First-principles data

compound, symmetry, functional, average volume per atom [A^3/atom]
Ba₂N₂I, C2/c, r²SCAN+rVV10, 27
TiNbPdCu, P4mm, DFT (r2SCAN), 15
Y₅PS₄, I4/m, DFT (r2SCAN), 21
C₁₉H₁₄O₂S₃, P-1, r²SCAN+rVV10, 11
V₄C₂SbS, P-6m2, DFT (r2SCAN), 12
Tl₂KCs₃F₉, P-3m1, DFT (r2SCAN), 21
Ag₃K₂F₈, P4/mmm, DFT (r2SCAN), 16
Al₂RhTa₃C, Fd-3m, DFT (r2SCAN), 14